Computed values

Sc4Se5S [No. 12] was studied in r2SCAN, where its net magnetization equals 0.0 Bohr magnetons per atom.
A neutral Cd-site vacancy in spinel CdIn2S4 (Cd-rich chemical potentials) was studied in r2SCAN, where its formation enthalpy equals 4.2 eV.